Simulation summary

CH3O adsorbate on Ir(211) predosed with 1.6 hfac per square nanometre (1.82 nm² cell, hfac: hexafluoroacetylacetonate) was studied in rev-vdW-DF2 (remark: this method missed its lab check on clean surfaces), where its formation energy (gas-phase references: CH4, H2O, H2) equals 0.04 eV.
Within r2SCAN+rVV10, substitutional Zn on the Mo site in 2H-MoTe2 (space group P63/mmc, No. 194) (remark: the spin is unsure) is found to have a N_unpaired (q = +2) of 2, a N_unpaired (q = -2) of 2, an on-site magnetic moment of Zn in the +2 charge state, integrated over the PAW sphere of 0.02 μB and an on-site magnetic moment of Zn in the -2 charge state, integrated over the PAW sphere of 0.01 μB.